DFT results

Crystal, Space group, System, Method, Remark, Result, observed
HoNi4As2, "P42/mnm, no. 136", -, DFT-r2SCAN, -, ΔEf -0.7 eV per atom, -
Cu2Al2O5, Pna21, (110) surface, r²SCAN+U, -, IP 5.7 eV, -
RuIr2Zn9, P63/mmc, (20-21) surface, DFT-r2SCAN, -, E_vac − EF 4.5 eV, -
BaCaSiO4, "P212121, no. 19", -, PBE0, -, net magnetic moment μ 0.0 μ_B/atom, -
BaCo3N2, P-3m1, -, DFT-r2SCAN, -, EFM − E_min (minimum over collinear and non-collinear orders) 21 meV per magnetic atom, -
BaBe2As2, "P-3m1, no. 164", (11-20)-oriented surface, r²SCAN+rVV10, -, γ_surf 0.5 J/m², -
CoNi6N, R-3, (02-21) surface, DFT-r2SCAN, -, E_vac − EF 4.5 eV, -
KSc12Mg12B42, "P-62m, no. 189", -, r²SCAN+rVV10, -, crystallographic density Dx 2.78 g/cm^3; energy relative to competing phases 30 meV atom⁻¹; cohesive energy (E_coh) 5.59 eV per atom; N(EF) 0.19 per eV per atom, -
LaCu15Zn8BeGe7S32, "P1, no. 1", -, B3LYP, -, net magnetic moment μ 0.0 μ_B/atom, -
KCuPtS3, "Cmcm, no. 63", -, DFT-HSE06, -, calculated smallest direct gap 0.72 eV; crystallographic density Dx 5.32 g/cm^3; energy relative to competing phases 150 meV atom⁻¹, -
L12 HfPt3, Pm-3m, -, DFT-r2SCAN, -, crystallographic density Dx 19.72 g/cm^3; cohesive energy (E_coh) 7.00 eV per atom; N(EF) 0.048 per eV per atom, -
ScSbO4, I41md, -, r²SCAN+rVV10, -, modulus of rigidity 95 GPa; Young's modulus E 245 GPa, -
LaYAl2O6, "Pmn21, no. 31", -, DFT-HSE06, -, calculated band-gap energy 6.4 eV, -
potassium lead chloride, "P21/c, no. 14", -, an optimally tuned hybrid with spin-orbit coupling, -, calculated band-gap energy 5.1 eV, band gap 4.79 eV (monoclinic)
Ni3CuAlSi3, "R3, no. 146", -, DFT-r2SCAN, -, modulus of rigidity 26 GPa; Young's modulus E 75 GPa, -
Sr7Zr(BO3)6, R-3, -, DFT-r2SCAN, -, modulus of rigidity 38 GPa; Young's modulus E 89 GPa, -
Sc2MgHfAs4, "I4/mmm, no. 139", H_i center, DFT-r2SCAN, -, binding energy of a single interstitial H atom -1.02 eV; excess volume of the cell with one added H atom over the pristine cell 1.8 Å^3; change in total magnetization of the cell upon insertion of one H atom 0.00 μ_B, -
Li2Ni4GeSi, "Pmmn, no. 59", -, r²SCAN+rVV10, -, crystallographic density Dx 6.84 g/cm^3; energy relative to competing phases 5 meV atom⁻¹; cohesive energy (E_coh) 4.37 eV per atom; N(EF) 0.55 per eV per atom, -
HfNbC2, "R-3m, no. 166", -, DFT-r2SCAN, -, net magnetic moment μ 0.0 μ_B/atom, -
Ag2HfO3, "C2/m, no. 12", -, r²SCANh, -, calculated smallest direct gap 2.56 eV; calculated Eg^SOC 2.50 eV; crystallographic density Dx 8.18 g/cm^3; energy relative to competing phases 39 meV atom⁻¹, -
Co2TlAs2, "I4/mmm, no. 139", -, DFT-PBEsol, -, net magnetic moment μ 0.0 μ_B/atom, -
tantalum digermanide, "Pnma, no. 62", -, DFT-r2SCAN, -, ΔEf -0.1 eV per atom, -
NiW4S8, "R3m, no. 160", -, DFT-r2SCAN, -, modulus of rigidity 53 GPa; Young's modulus E 134 GPa, -
Zr2SnC MAX phase, P63/mmc, (10-10) surface, DFT-r2SCAN, -, γ_surf 1.6 J/m², -
LiGa3O2N2, "Pmc21, no. 26", -, "a calculation of effective masses (r²SCAN on HSE06's structure, without spin-orbit coupling)", or more, largest principal effective mass of holes 50 m_0, -
CrWO6, P21/c, -, DFT-HSE06, -, net magnetic moment μ 0.0 μ_B/atom, -
BeHfN2, "P3m1, no. 156", (01-12)-oriented surface, DFT-PBEsol, -, γ_surf 1.4 J/m², -
cadmium hydroxide fluoride, "P212121, no. 19", "(010)-oriented surface, against: Si", "band alignment (HSE06, as a correction to r²SCAN+rVV10)", edges about 1.0 eV higher on a face of like energy, HSE06 conduction-band discontinuity ΔEC at the lowest-energy face with respect to silicon 0.00 eV; HSE06 hole injection barrier from silicon at the most stable surface 2.68 eV; lowest barrier to carrier injection from silicon with the HSE06 hybrid functional 0.00 eV, -
YGe, "I41/amd, no. 141", -, DFT-r2SCAN, -, volume per atom 23 Å3/atom, -
Cu16Hg8Si7PoTe32, "Cm, no. 8", -, HSEsol, -, ΔEf -0.2 eV per atom, -
YBiSc2(BO3)4, R-3, -, DFT-r2SCAN, -, volume per atom 11 Å3/atom, -
TaWAu, P4/mmm, -, DFT-r2SCAN, -, net magnetic moment μ 0.0 μ_B/atom, -